We ran r²SCAN + a Boltzmann size-effect model on TaPd2 [No. 71] (J ⟂ [100] within the (010) surface plane, single crystal, Fuchs-Sondheimer-type diffuse surfaces with p = 0) (remark: not checked against measurements; its bulk resistivity comes from a calculation that missed its lab check) and found that its ρ_film (5 nm, 295 K) is 59.2 μΩ-cm, its ρ_film (10 nm, 295 K) is 45.4 μΩ-cm and its ρ_film (20 nm, 295 K) is 37.5 μΩ-cm. We ran r²SCAN + a Boltzmann size-effect model on η2-CuAl [No. 12] (single-crystalline, (011) top surface, I ∥ [01-1], specularity parameter p = 0 at all surfaces) (remark: not checked against measurements; its bulk resistivity comes from a calculation that missed its lab check) and found that its ρ_film (5 nm, 295 K) is 16.8 μΩ-cm, its ρ_film (10 nm, 295 K) is 10.9 μΩ-cm and its ρ_film (20 nm, 295 K) is 7.59 μΩ-cm.